When a thin (11-20)-oriented layer of C2TiV (about 7 Å thick (on the ordered crystal's own axes)) is calculated with r2SCAN, the N(E) within ~0.2 eV of EF is 0.381 states/eV per atom, the spin polarization around the Fermi energy is 53.18 % and the max. atomic spin moment ms is 0.982 μ_B.

When Au5Bi4Cu(110) [I4] (6.1 Å film) is calculated with r2SCAN (remark: doubtful), the N(E) within ~0.2 eV of EF is 0.241 states/eV per atom.

When the (100) surface of PtPd5 [C2/m] (9.0 Å film) is calculated with HSE06, the N(E) within ~0.2 eV of EF is 1.125 states/eV per atom.

When Au8Co(100) [I4/mmm] (13.0 Å film) is calculated with PBEsol (remark: not the ground state; doubtful), the N(E) within ~0.2 eV of EF is 0.742 states/eV per atom and the spin polarization around the Fermi energy is -63.61 %.

We ran BEEF-vdW on CoIr3 [R-3m] and found that its N(E) within ~0.2 eV of EF is 1.036 states/eV per atom, its average electron speed at the Fermi level is 5.021 10⁵ m/s, its spin polarization around the Fermi energy is -14.64 % and its max. atomic spin moment ms is 1.538 μ_B.

We ran HSE12s+SOC on Cu2Nb(11-20) [P6/mmm] (4.2 Å film) and found that its N(E) within ~0.2 eV of EF is 0.843 states/eV per atom.

When TiTe4 [P4/mcc] is calculated with HSE06, the N(E) within ~0.2 eV of EF is 0.137 states/eV per atom.

When Ir2MgZn6(11-20) [R-3m] (3.6 Å film) is calculated with PBEsol (remark: doubtful), the N(E) within ~0.2 eV of EF is 0.453 states/eV per atom.

When Co5Mn [P4/mmm] is calculated with LDA (remark: doubtful), the N(E) within ~0.2 eV of EF is 1.494 states/eV per atom, the spin polarization around the Fermi energy is -22.07 % and the max. atomic spin moment ms is 1.513 μ_B.

When B4V3(010) [Immm] (6.0 Å film) is calculated with LDA, the N(E) within ~0.2 eV of EF is 0.739 states/eV per atom, the spin polarization around the Fermi energy is -2.40 % and the max. atomic spin moment ms is 1.032 μ_B.

When AuBa2(110) [Fd-3m] (11.6 Å film) is calculated with PBEsol, the N(E) within ~0.2 eV of EF is 0.748 states/eV per atom.

When Pd7Sc3(100) [C2/m] (21.1 Å film) is calculated with PBEsol, the N(E) within ~0.2 eV of EF is 0.359 states/eV per atom.

We ran rev-vdW-DF2 on FePtTi2 [P4/mmm] and found that its N(E) within ~0.2 eV of EF is 0.962 states/eV per atom and its average electron speed at the Fermi level is 2.509 10⁵ m/s.

When As3In4P [R-3m] is calculated with LDA, the N(E) within ~0.2 eV of EF is 0.576 states/eV per atom.

We ran r2SCAN on GaLaNi2(10-10) [P63/mmc] (14.4 Å film) and found that its N(E) within ~0.2 eV of EF is 0.678 states/eV per atom.

When PtScSn [F-43m] is calculated with PBEsol+SOC, the N(E) within ~0.2 eV of EF is 0.867 states/eV per atom and the average electron speed at the Fermi level is 3.256 10⁵ m/s.